Computed values

* low-density amorphous InGaZnO4 (4.75 g/cm³) with an O vacancy, 168-atom sample no. 8, Fermi level at the conduction band minimum, against ½O2: HISS (remark: a learned potential made the glass; not checked against measurements; corrected for the glass's own relaxation) formation energy of the energetically most favourable site, charge +2 3.62 eV